Calculated properties

zinc-blende BeS (F-43m), (211) surface, ending in half a plane of BeS over BeS, from the bulk band edges
functional: DFT-HSE06
ionization energy: 6.8 eV